Calculated properties

Calculations on the band of the bend of OH bonded to Hf and Si (mixed with the Si-O stretch of OH bonded to Si; bend of OH bonded to Si; the higher in wavenumber of 2 such; 2 modes per cell) at the reacting site before the step Hf-O-H* + AlMe3 → Hf-O-AlMe2* + CH4 (earlier: HfCl4 binds at O-H and loses Cl as HCl, then H2O replaces the grafted group's Cl with OH, releasing HCl (three times)) on alpha-cristobalite SiO₂ (101) surface carrying 4.9 × 10¹⁴ single silanols/cm² (1.6 nm² cell) with rev-vdW-DF2 (remark: not checked against measurements) yield an infrared intensity per cell for polarization perpendicular to the surface of 20 km/mol.